{"formula": "Ca2CoFe2N3", "sg": "C2/c", "xc": "r²SCAN", "maximum on-site magnetic moment [μ_B]": 2.33, "saturation magnetization [T]": 0.00}
{"formula": "Ba2 Mo1 S4", "sg": "Pnma", "xc": "r²SCAN", "maximum on-site magnetic moment [μ_B]": 1.03, "saturation magnetization [T]": 0.00, "lowest energy among non-FM spin configurations, referenced to FM [meV per magnetic atom]": -12}
{"formula": "Br1 H1 Mn2 S1", "sg": "I4mm", "xc": "r2SCAN+rVV10", "maximum on-site magnetic moment [μ_B]": 3.70, "saturation magnetization [T]": 0.00, "lowest energy among non-FM spin configurations, referenced to FM [meV per magnetic atom]": -374}
{"formula": "Cr4 Se12 Zr3", "sg": "P3", "xc": "r2SCAN+rVV10", "remark": "the magnetic order is undecided", "maximum on-site magnetic moment [μ_B]": 3.00, "saturation magnetization [T]": 0.24, "absolute DOS spin polarization at EF [%]": 97, "lowest energy among non-FM spin configurations, referenced to FM [meV per magnetic atom]": -2.7}
{"formula": "TiVO3", "sg": "Pnma", "xc": "r2SCAN+U", "maximum on-site magnetic moment [μ_B]": 1.69, "saturation magnetization [T]": 0.70, "absolute DOS spin polarization at EF [%]": 100, "lowest energy among non-FM spin configurations, referenced to FM [meV per magnetic atom]": 9}
{"formula": "K1 Na1 Te4 Ti2", "sg": "P2/c", "xc": "r²SCAN", "remark": "the magnetic order is undecided", "maximum on-site magnetic moment [μ_B]": 0.94, "saturation magnetization [T]": 0.10}
{"formula": "Cr1 Nb1 Pt5", "sg": "P4/nmm", "xc": "r²SCAN", "maximum on-site magnetic moment [μ_B]": 3.34, "saturation magnetization [T]": 0.00, "absolute DOS spin polarization at EF [%]": 0.00, "lowest energy among non-FM spin configurations, referenced to FM [meV per magnetic atom]": -254}
{"formula": "Cr16 O23", "sg": "C2", "xc": "r2SCAN+U", "maximum on-site magnetic moment [μ_B]": 2.51, "saturation magnetization [T]": 0.00, "lowest energy among non-FM spin configurations, referenced to FM [meV per magnetic atom]": -61}
{"formula": "Cu3Ru2Ta2O12", "sg": "Pn-3", "xc": "r2SCAN+U", "remark": "the magnetic order is undecided", "maximum on-site magnetic moment [μ_B]": 0.99, "saturation magnetization [T]": 0.06, "absolute DOS spin polarization at EF [%]": 100, "lowest energy among non-FM spin configurations, referenced to FM [meV per magnetic atom]": -68}
{"formula": "iron(III) oxide", "sg": "P1̄", "measured": "Fe2O3 (α, corundum, R-3c): ordered moment = 5 μB (for Fe); Fe2O3 (γ, spinel, Fd-3m): saturation magnetisation = 0.52 T (293 K)", "xc": "r2SCAN+U", "maximum on-site magnetic moment [μ_B]": 3.96, "saturation magnetization [T]": 0.53, "lowest energy among non-FM spin configurations, referenced to FM [meV per magnetic atom]": -275}
{"formula": "Cr2 Se5 Si1", "sg": "P2₁/m", "xc": "r2SCAN+rVV10", "remark": "the magnetic order is undecided", "maximum on-site magnetic moment [μ_B]": 2.91, "saturation magnetization [T]": 0.00, "lowest energy among non-FM spin configurations, referenced to FM [meV per magnetic atom]": -0.7}
{"formula": "Ba3 Ni2 O5", "sg": "Cmme", "xc": "r2SCAN+U", "maximum on-site magnetic moment [μ_B]": 1.50, "saturation magnetization [T]": 0.00, "lowest energy among non-FM spin configurations, referenced to FM [meV per magnetic atom]": -132}
{"formula": "Ni1 Sb1 V1", "sg": "F4̄3m", "xc": "r²SCAN", "maximum on-site magnetic moment [μ_B]": 1.91, "saturation magnetization [T]": 0.46, "absolute DOS spin polarization at EF [%]": 100, "lowest energy among non-FM spin configurations, referenced to FM [meV per magnetic atom]": 41}
{"formula": "Ag1 Cr2 Na2 O8", "sg": "C2/m", "xc": "r2SCAN+U", "maximum on-site magnetic moment [μ_B]": 0.42, "saturation magnetization [T]": 0.00, "lowest energy among non-FM spin configurations, referenced to FM [meV per magnetic atom]": -10}
{"formula": "Mg2CrAu", "sg": "C2/m", "xc": "r²SCAN", "maximum on-site magnetic moment [μ_B]": 3.15, "saturation magnetization [T]": 0.00, "absolute DOS spin polarization at EF [%]": 0.00}
{"formula": "Ni2SeS", "sg": "Pbcm", "xc": "r2SCAN+rVV10", "maximum on-site magnetic moment [μ_B]": 1.17, "saturation magnetization [T]": 0.00}
{"formula": "MgMnN2", "sg": "I-42d", "xc": "r²SCAN", "maximum on-site magnetic moment [μ_B]": 2.36, "saturation magnetization [T]": 0.00, "absolute DOS spin polarization at EF [%]": 0.00, "lowest energy among non-FM spin configurations, referenced to FM [meV per magnetic atom]": -11}
{"formula": "Ge1 Mg2 Sr1", "sg": "P4₂/mmc", "xc": "r²SCAN", "remark": "the magnetic order is undecided", "maximum on-site magnetic moment [μ_B]": 0.06, "saturation magnetization [T]": 0.04, "absolute DOS spin polarization at EF [%]": 54}
{"formula": "Ca4NiO5", "sg": "Pmma", "xc": "r2SCAN+U", "remark": "the magnetic order is undecided", "maximum on-site magnetic moment [μ_B]": 1.70, "saturation magnetization [T]": 0.00, "lowest energy among non-FM spin configurations, referenced to FM [meV per magnetic atom]": -7}
{"formula": "Ge1 Ir2 O5", "sg": "Pm", "xc": "r²SCAN", "remark": "the magnetic order is undecided", "maximum on-site magnetic moment [μ_B]": 0.26, "saturation magnetization [T]": 0.01, "absolute DOS spin polarization at EF [%]": 1, "lowest energy among non-FM spin configurations, referenced to FM [meV per magnetic atom]": -4}
{"formula": "Li12 Mn1 O7", "sg": "C2", "xc": "r2SCAN+U", "maximum on-site magnetic moment [μ_B]": 3.97, "saturation magnetization [T]": 0.00, "lowest energy among non-FM spin configurations, referenced to FM [meV per magnetic atom]": -2}
{"formula": "Fe3 In4 Mn1 O12", "sg": "C2/c", "xc": "r2SCAN+U+rVV10", "maximum on-site magnetic moment [μ_B]": 4.01, "saturation magnetization [T]": 0.00, "lowest energy among non-FM spin configurations, referenced to FM [meV per magnetic atom]": -54}
{"formula": "niobium ditelluride", "sg": "P6₃/mmc", "xc": "r2SCAN+rVV10", "remark": "the magnetic order is undecided", "maximum on-site magnetic moment [μ_B]": 0.62, "saturation magnetization [T]": 0.12, "absolute DOS spin polarization at EF [%]": 32, "lowest energy among non-FM spin configurations, referenced to FM [meV per magnetic atom]": 1}
{"formula": "CuFeRh2O5", "sg": "P-6m2", "xc": "r2SCAN+U+rVV10", "remark": "the magnetic order is undecided", "maximum on-site magnetic moment [μ_B]": 3.66, "saturation magnetization [T]": 0.00}
{"formula": "Au1 F7 Ru1", "sg": "C2/m", "xc": "r2SCAN+rVV10", "maximum on-site magnetic moment [μ_B]": 1.53, "saturation magnetization [T]": 0.00, "lowest energy among non-FM spin configurations, referenced to FM [meV per magnetic atom]": -2}
{"formula": "Na1 S2 V1", "sg": "I4̄2d", "xc": "r²SCAN", "maximum on-site magnetic moment [μ_B]": 1.72, "saturation magnetization [T]": 0.25, "absolute DOS spin polarization at EF [%]": 100, "lowest energy among non-FM spin configurations, referenced to FM [meV per magnetic atom]": 30}
{"formula": "NiPd2F6", "sg": "P21/c", "xc": "r2SCAN+U", "maximum on-site magnetic moment [μ_B]": 1.74, "saturation magnetization [T]": 0.00, "lowest energy among non-FM spin configurations, referenced to FM [meV per magnetic atom]": -47}
{"formula": "F1 O3 Sn1 V1", "sg": "P2₁/c", "xc": "r2SCAN+rVV10", "maximum on-site magnetic moment [μ_B]": 1.46, "saturation magnetization [T]": 0.00, "lowest energy among non-FM spin configurations, referenced to FM [meV per magnetic atom]": -1}
{"formula": "Co2 Mo1 Nb1 S6", "sg": "C2/m", "xc": "r2SCAN+rVV10", "remark": "the magnetic order is undecided", "maximum on-site magnetic moment [μ_B]": 1.96, "saturation magnetization [T]": 0.03, "absolute DOS spin polarization at EF [%]": 73, "lowest energy among non-FM spin configurations, referenced to FM [meV per magnetic atom]": -19}
{"formula": "Mg1 Mn2 Mo1 O6", "sg": "Ibca", "xc": "r2SCAN+U", "maximum on-site magnetic moment [μ_B]": 4.08, "saturation magnetization [T]": 0.00, "lowest energy among non-FM spin configurations, referenced to FM [meV per magnetic atom]": -3}
{"formula": "Cu1 F7 Sr1 Zn1", "sg": "C2/c", "xc": "r²SCAN", "maximum on-site magnetic moment [μ_B]": 1.20, "saturation magnetization [T]": 0.19}
{"formula": "Mn1 N5 Zr3", "sg": "P2₁/m", "xc": "r²SCAN", "maximum on-site magnetic moment [μ_B]": 3.30, "saturation magnetization [T]": 0.00, "lowest energy among non-FM spin configurations, referenced to FM [meV per magnetic atom]": -57}